- Cd2CaP2 [P-3m1]: PET-MAD-S 1.6 (machine-learned potential) bulk modulus 59 GPa
- Al2Cu3Ni3 [Pmm2]: PET-OMat-S (machine-learned potential) bulk modulus 159 GPa
- gamma′-Co4N, keeping the Mn4N lattice: PBEsol bulk modulus 240 GPa
- AgNi [R-3m]: MACE-MPA-0 (machine-learned potential) bulk modulus 123 GPa
- Ge2Si3 [Imm2]: PBE bulk modulus 77 GPa
- HgMg3S3Se [P3m1]: PBE bulk modulus 51 GPa
- Au4N3Cl3 [C2]: PET-OMat-S (machine-learned potential) bulk modulus 41 GPa
- InAg2Au2 [P3m1]: PET-OMat-S (machine-learned potential) bulk modulus 81 GPa